DFT results

According to r²SCAN+rVV10, pyrrole adsorbed on bare Si(100), with buckled dimers (p(2×2)) (intact molecule, surface coverage 0.85 nm^-2) has a vacuum level shift ΔE_vac due to adsorption of -0.61 eV.